First-principles data

Formula & Space group & System & Method & Result \\
\hline
MgPbS2 & Pmmn & +1% uniaxial strain along [100] & GLLB-SC & calculated band gap 2.2 eV \\
RuIrO4 & Cmmm & - & MACE-MPA-0 (machine-learned potential) & V/N 11 A^3/atom \\
cubic perovskite PbSnO3 & - & - & PBEsol & compression modulus 165 GPa \\
LiPbBi & F-43m & - & r²SCAN & N(E) within ~0.2 eV of E_F 0.200 states/eV per atom; avg. Fermi velocity v_F 4.652 10⁵ m/s \\
GeBi2Sb2Te7 & P3m1 & biaxial ε_∥ = +1%, (0001) plane & rev-vdW-DF2 & strain component in the direction normal to (0001) -1.119 % \\
AlB2N3 & P3m1 & - & HSE06 & calculated band gap 4.9 eV \\
β-quartz SiO2 & - & biaxial ε_∥ = +1.5%, (0001) plane & BKS (force field) & strain energy 2.992 meV atom⁻¹; ⟨σ_∥⟩ (tension positive) 2.314 GPa \\
Pb3Zr2TiO9 & Pm & -0.8% biaxial strain in the (010) plane & PBEsol & strain energy 1.312 meV atom⁻¹; ⟨σ_∥⟩ (tension positive) -1.849 GPa \\